{"compound": "BaBi2ZrO6", "space_group": "R-3, #148", "method": "MACE-MPA-0 (machine-learned potential)", "formation enthalpy [eV atom⁻¹]": -2.26}
{"compound": "SrLuAgSe3", "space_group": "Cmcm, #63", "method": "PBE0", "computed bandgap energy [eV]": 2.84}